Computed values

We ran hybrid DFT (HSE06) on a sheet of Mo3WP4Br4 (remark: doubtful: it includes the strain energy of another functional's geometry) and found that its enthalpy of mixing from the two-dimensional end members MoPBr and WPBr of the same structure type is -2.564 meV atom⁻¹.